Computed values

Within DFT-PBE, RuIrNiCu (Pmm2, #25) is found to have a density of states within about 0.2 eV of the Fermi energy of 1.017 states/eV per atom, an average band velocity magnitude at E<sub>F</sub> of 2.999 10⁵ m/s, a Hill shear modulus of 109.9 GPa, an aggregate Young's modulus Y (VRH) of 285.8 GPa, a Voigt-Reuss-Hill Poisson ratio ν<sub>VRH</sub> of 0.300 and a polycrystalline P-wave velocity of 5.369 km s⁻¹. Cr<sub>Nb</sub> in ordered Ta<sub>0.5</sub>Nb<sub>0.5</sub>C (R-3m, #166) (1 in every 7 substituted) was studied in PET-OMat-S (machine-learned potential), where its substitution energy equals 1.7 eV. Within DFT-PBE, the (110) surface of Na2BrF (P4/mmm) (5.6 Å film) is found to have a computed band gap E<sub>g</sub> of 4.7 eV. In substituting for Ge (site 2 of 3) in Ge3Si7 (Cm) (16.7% In) was studied in DFT-PBE, where its computed E<sub>LUMO</sub> − E<sub>HOMO</sub> equals 0.000 eV.